DFT results

Calculations on an isolated W adatom on Mo(110) with 25% Cu in the top layer with transition-state theory on PBEsol with r2SCAN+rVV10's prefactor (remark: not checked against measurements; the added element's arrangement is assumed) yield a single-path hopping rate in the most favorable direction at 25 °C of 2e-07 s⁻¹, a single-path hopping rate in the most favorable direction at 100 °C of 0.0013 s⁻¹, a single-path hopping rate in the most favorable direction at 250 °C of 31 s⁻¹ and a single-path hopping rate in the most favorable direction at 400 °C of 8100 s⁻¹.
Calculations on the aqueous cleavage of the Ge-Ge bond of Ge(OH)2F-GeH3 (a cluster model of germanium) by water (3 further explicit waters, in pure water, associative path) with r2SCAN-D4/SMD//B3LYP-D4 (remark: this method missed its lab check) yield a Gibbs free energy of the reactant complex relative to the separated reactants at 25 °C of 12.9 kJ mol⁻¹, a Gibbs energy change at 25 °C on going from the separated reactants to transition state 1 (Ge-O formation accompanied by 2 H transfers) of 42.2 kJ mol⁻¹, a Gibbs free energy of the first intermediate (adduct) relative to the separated reactants at 25 °C of 41.4 kJ mol⁻¹, a relative Gibbs energy of TS2 (Ge-Ge cleavage, 25 °C, separated reactants = 0) of 149.1 kJ mol⁻¹ and a relative Gibbs energy ΔG of INT2 (bond cleaved, incoming group bound to the central atom, 25 °C, separated reactants as zero) of 142.4 kJ mol⁻¹.